Computed values

r2SCAN+rVV10//rev-vdW-DF2 run on the reaction cyclo[CCH(O)CH2CH2CCHCH2CH2]* → cyclo[CCH(O)CH2CH2CCHCH2CH]* + H* on Rh(111) (remark: the same calculation in rev-vdW-DF2 missed its lab check; the slab's lower magnetic state isn't used) finished: activation barrier from the adsorbed reactant = 0.28 eV
r2SCAN+rVV10//rev-vdW-DF2 run on surface reaction CH3C(O)2CHC(CH2)O_ads → CH3C(O)2CC(CH2)O_ads + H_ads on single-crystal Mo(111) (remark: the same calculation in rev-vdW-DF2 missed its lab check) finished: activation barrier from the adsorbed reactant = 0.92 eV
optB88-vdW//rev-vdW-DF2 run on the reaction CH2NH* → CHNH* + H* on Ru(10-11) (remark: the same calculation in rev-vdW-DF2 missed its lab check) finished: activation barrier from the adsorbed reactant = 0.14 eV, energy of the transition state relative to the gas-phase reactant = -2.16 eV
rev-vdW-DF2 run on the reaction CH3F* → CH3* + F* on Ir(211) (remark: this method missed its lab check) finished: activation barrier from the adsorbed reactant = 1.12 eV, energy of the transition state relative to the gas-phase reactant = 0.79 eV
RPBE//rev-vdW-DF2 run on cleavage of adsorbed HCN into adsorbed CH and one N adatom on the Si-terminated (021) face of TiSi2 in the C49 structure (lattice constants ordered a < c < b) finished: activation barrier from the adsorbed reactant = 0.72 eV, energy of the transition state relative to the gas-phase reactant = -0.40 eV
RPBE//rev-vdW-DF2 run on splitting off of C from adsorbed CHCHCHCHC, leaving adsorbed CHCHCHCH, on Si-terminated tetragonal MoSi2(112) (remark: the surface itself rearranges; the barrier may be too low, as DFT didn't follow the whole path; the saddle is mainly another motion than the bond's breaking) finished: activation barrier from the adsorbed reactant = 2.25 eV
optB88-vdW//rev-vdW-DF2 run on dissociation of adsorbed C2H2 into adsorbed CHC and H on the Al/Ni-terminated NiAl(110) surface (remark: the same calculation in rev-vdW-DF2 missed its lab check) finished: activation barrier from the adsorbed reactant = 1.46 eV, energy of the transition state relative to the gas-phase reactant = -0.60 eV